Computed values

a search for other structures (r²SCAN+U, from learned potentials' guesses) predicts that Ho2Cr2O7 (I41/a) has an energy above this phase of the most stable alternative polymorph from a structure search of -4 meV per atom. a search for other structures (HSE06, from learned potentials' guesses) gives Be3BO4 (P-42m) an energy above this phase of the most stable alternative polymorph from a structure search of 42 meV per atom. a search for other structures (r²SCAN, from learned potentials' guesses) gives MnCo3 (Fm-3m) an energy above this phase of the most stable alternative polymorph from a structure search of -30 meV per atom.